With r2SCAN+rVV10//rev-vdW-DF2, we obtain for the reaction MoCl5(g) + 3/2 Si3H8(g) → MoSi2(s) + 5/2 SiCl2(g) + 6 H2(g) (remark: this method missed its lab check, putting depositions too far uphill) an electronic energy of reaction of -1.13 eV, a Gibbs reaction energy at 200 °C, all gases at 1 bar each of -4.67 eV, a Gibbs reaction energy at 300 °C, all gases at 1 bar each of -5.33 eV and a Gibbs reaction energy at 400 °C, all gases at 1 bar each of -5.99 eV.